Computed values

r²SCAN+rVV10 run on freestanding ZrO2 membrane with (010) faces and 2 cation layers, derived from the polar oIII polymorph (Pca2_1), polar axis c, bare (remark: not checked against measurements; it may have no barrier to the lower form; only metastable) finished: average bond length of 4-fold coordinated surface O = 2.20 Å, mean QTAIM charge of surface O with 4 nearest-neighbour cations = -1.35 e
r²SCAN+rVV10 run on freestanding HfO2 membrane with (111) faces and 10 cation layers, derived from the polar oIII polymorph (Pca2_1), polar axis c, with 1 × (F⁻ added on the positive face and O replaced by F on the negative face) per 45 Å² cell (remark: not checked against measurements) finished: avg. O bond length (O CN = 4, positive polar face) = 2.17 Å, mean Bader charge q_B of μ_4-O at the surface on the positive side of the polarization = -1.35 e